Formula & Symmetry & Case & Theory & Remark & Result \\
\hline
gas-phase reaction Ni(dmap)2 → Ni(dmap)(CH3) + CH3N(CH3)CH2CHO & - & dmap: 1-dimethylamino-2-propoxide & r2SCAN-D4//PBE0-D3(BJ) & not checked against measurements; a ground state's spin is unsure & reaction enthalpy at 298 K 249.1 kJ/mol \\
dissociation of adsorbed cyclo[CH$_{2}$CHCHCHCHCH] into adsorbed C$_{6}$H$_{6}$ and H on the Ir(211) surface & - & - & harmonic transition-state theory on RPBE//rev-vdW-DF2 & - & log10 of the forward rate constant in s⁻¹ (200 °C) 7.7; log10 of the forward rate constant in s⁻¹ (300 °C) 8.8; log10 of the forward rate constant in s⁻¹ (400 °C) 9.6; log10 of the backward rate constant in s⁻¹ (300 °C, per site at unit coverages) 4.4 \\
clean W(110) & - & reaction Ru(tmm)(CO)3 → C7H5O3Ru* + H* (by C-H scission; Ru(tmm)(CO)3 = tricarbonyl(trimethylenemethane)ruthenium) at a full inhibitor layer of aniline (bound by aniline → C6H6N* + ½ H2; 2.0 per nm²), less one molecule per cell,, cell footprint 1.48 nm², gas pressure set to 10 Pa & transition-state theory on r2SCAN+rVV10 & not checked against measurements; with estimated vibrations & Arrhenius activation energy of the reaction from the adsorbed state (250 °C) 0.37 eV; log10 of the prefactor of the reaction from the adsorbed state in s⁻¹ (250 °C) 13.1; log10 of the rate constant of the reaction from the adsorbed state in s⁻¹ (250 °C) 9.5; log10 of the reverse rate constant in s⁻¹ (250 °C) 3.4; log10 of the reaction probability per collision (250 °C) 0.0 \\
m-HfO$_{2}$ (space group P21/c) with substitutional Al at 6.25% and Sc at 6.25% of cation sites plus charge-compensating vacancies at 3.12% of O sites & - & stress-free, Hf$_{28}$Al$_{2}$Sc$_{2}$O$_{62}$ SQS supercell, one configuration & LDA & - & mean static permittivity (at fixed strain) 17.3; lowest principal static permittivity (at fixed strain) 14.8; middle principal static permittivity (at fixed strain) 17.9; highest principal static permittivity (at fixed strain) 19.4 \\
zircon-type HfSiO$_{4}$ & - & N$_{i}$ center, lowest-energy structure on the migration pathway & r2SCAN & a rival form or path lies close; not checked against measurements & relaxation volume (charge -3, Fermi level at the valence band top) 6.2 Å³; relaxation volume (charge -3, Fermi level at the conduction band bottom) -5.7 Å³ \\
alpha-quartz SiO$_{2}$ & P3$_{2}$21 & Ir$_{Si}$ center, spin magnetic moments of 1 and 0 μB in charge states +2 and +1, respectively & r2SCAN & one charge would lose its carrier to a band; this method missed its lab check & transition level above valence band (+2/+1) -0.31 eV; transition level below conduction band (+2/+1) 6.92 eV \\
Si$_{0.5}$Ge$_{0.5}$(100)-(2×1):H surface (one H per dimer atom) & - & reaction Si-H* + BCl3 → Si-BCl2* + HCl (ligand exchange on a hydrogen-ended surface), A = 1.22 nm² per surface cell & transition-state theory on HSE06-D3(BJ)//r2SCAN+rVV10 & not checked against measurements; one random arrangement of the alloy & log10 of the rate constant of crossing the barrier in s⁻¹ (from the adsorbed state, 300 °C) 0.2; log10 of the rate constant of crossing the barrier in s⁻¹ (from the adsorbed state, 400 °C) 2.0 \\
hydrogen-covered 4H-SiC(0001) & - & reaction SiHCl(g) + H* → SiH2Cl* (insertion in a surface bond) at a surface Si atom, A = 0.98 nm² per surface cell & ωB97M-V//r2SCAN+rVV10 & not checked against measurements & activation barrier (from the adsorbed state) 0.24 eV; transition-state energy (relative to the separated reactants) -0.11 eV; reverse barrier 1.70 eV \\
protonolysis reaction SiH$_{2}$Cl$_{2}$(g) + HI(g) → SiHCl$_{2}$I(g) + H$_{2}$(g) & - & - & transition-state theory with Eckart tunneling on r2SCAN-D4//ωB97X-D3(BJ) & the same calculation in ωB97M-V missed its lab check on rates & log10 of the rate constant in cm³ molecule⁻¹ s⁻¹ (100 °C, high-pressure limit) -32.1; log10 of the rate constant in cm³ molecule⁻¹ s⁻¹ (200 °C, high-pressure limit) -28.0; log10 of the rate constant in cm³ molecule⁻¹ s⁻¹ (300 °C, high-pressure limit) -25.3; log10 of the rate constant in cm³ molecule⁻¹ s⁻¹ (400 °C, high-pressure limit) -23.4 \\
Rh$_{2}$P & Fm-3m & - & r2SCAN + SOC & not checked against measurements & product ρλ of resistivity and mean free path (constant mean free path) 9.64 ×10⁻¹⁶ Ω m² \\
antipolar orthorhombic (Pbca) ZrO2 with Ca on 3.12% of the cation sites, compensating vacancies on 1.56% of the O sites and uncompensated vacancies on 1.56% of the O sites & - & stress-free, one quasi-random Zr31CaO62 cell & r2SCAN+rVV10 & - & effective coordination number of Ca 6.0; mean bond length of Ca 2.304 Å; effective coordination number of Zr 6.6; mean bond length of Zr 2.145 Å; effective coordination number of O 3.4; mean bond length of O 2.146 Å \\
Re_Mo–H_ad complex in free-standing monolayer 2H-MoTe$_{2}$ & - & - & r2SCAN+rVV10 & the same atoms are lower as another defect; not checked against measurements & formation energy when neutral (from hcp Re, H2 gas and bcc Mo) 2.83 eV \\
gaseous Sn(OAc)2 & - & name: bis(acetato)tin & binary-encounter-Bethe (BEB) theory on Hartree-Fock orbitals with an ωB97M-V threshold & not checked against measurements & total electron-impact ionization cross section at 70 eV 16.5 Å²; total electron-impact ionization cross section at 100 eV 16.6 Å²; total electron-impact ionization cross section at 200 eV 13.8 Å²; total electron-impact ionization cross section at 500 eV 8.42 Å²; total electron-impact ionization cross section at 1000 eV 5.19 Å² \\
solid Al(iPr-guan)2(NMe2) & - & molecular solid crystallizing in C2/c, primitive cell containing 2 formula units & PBE0-D4//rev-vdW-DF2 & the same calculation in rev-vdW-DF2 missed its lab check on differences between like compounds & static sublimation energy (no vibrations) 109.9 kJ/mol; sublimation enthalpy at 298 K (estimated as the static energy minus 2RT) 105.0 kJ/mol; D4 dispersion part of the static sublimation energy 127.3 kJ/mol \\
amorphous InGaZnO4 with 6.9 OH per nm² & - & reaction Hf(NMe2)4 → Hf(NMe2)3* + NMe2* (Hf(NMe2)4 = tetrakis(dimethylamido)hafnium), 1.16 nm² cell, gas at 10 Pa & transition-state theory on HSE06-D3(BJ)//r2SCAN+rVV10 & r2SCAN+rVV10 missed its lab check on sticking probabilities; a lower, reacted state exists; crowded by its periodic images; one patch of a glass that a learned potential made; the product can fall back, so it assumes a further step that takes 1 s; the saddle may be that of another motion; the slab has a lower form; with estimated vibrations & log10 of the net rate per site in s⁻¹, ignoring competing reactions (150 °C) -11.3; log10 of the net rate per site in s⁻¹, ignoring competing reactions (250 °C) -9.2; log10 of the net rate per site in s⁻¹, ignoring competing reactions (350 °C) -7.8; log10 of the net rate per site in s⁻¹, ignoring competing reactions (450 °C) -7.5 \\
beta-Si$_{3}$N$_{4}$ & P6$_{3}$/m & nearest-neighbor O$_{N}$–P$_{Si}$ pair, charge 0, on the N site with 3 Si at 1.73 Å, atom: Si with 1 O at 1.64 Å and 3 N at 1.73 Å, 1.6 Å from the defect & r2SCAN & - & Bader charge of Si (ground state) 3.12 e; change in the Bader charge of Si (from the perfect crystal) 0.04 e \\